Compound & Space group & Case & Method & Result \\
\hline
K$_{2}$PbSeTe (010) & #11 & 11.3-Å-thick slab & TASK & EA 2.0 eV \\
BeCdSe$_{2}$ & #122 & neutral beryllium vacancy, 32-atom cell, μ$_{i}$ = μ$_{i}$(pure element) & MACE-MPA-0 (machine-learned potential) & formation energy E$_{f}$ 2.1 eV \\